Computed values

K3YF7 (Cm) by r²SCAN → ΔE_f -3.23 eV atom⁻¹